Calculated properties

compound & space group & system & functional & result \\
\hline
CoPt3Ni2(010) surface & Cmmm, no. 65 & 5.7-Å-thick slab & PBEsol+SOC & vacuum work function 5.4 eV \\
Hf3MnIr2 & P4/mmm & neutral B interstitial, 24-atom cell & r2SCAN & largest host-atom relaxation distance 0.213 Å \\
BaCaNi4Ge2 & P-6m2, no. 187 & Pt_Ni center (6-fold site), 1 out of 16 & HSE06 & energy of substitution -0.9 eV \\
LaCuIrGe2(100) surface & I-4m2, no. 119 & 8.3-Å-thick slab & LDA & calculated energy band gap 0.0 eV \\